DFT results

[PET-OMat-S (machine-learned potential)] RuAgCo2Al4 (space group I4/mmm, no. 139): elastic constant C44 = 104.0 GPa, Poisson's ratio (Hill average) = 0.283, longitudinal speed of sound in a polycrystal = 6.237 km/s, transverse speed of sound in a polycrystal = 3.433 km/s, elastic Debye temperature = 482.4 K
[PBEsol] FrK2AgAu2As2 (space group C2/m, no. 12) (remark: without LO-TO splitting): highest zone-center phonon = 230 cm⁻¹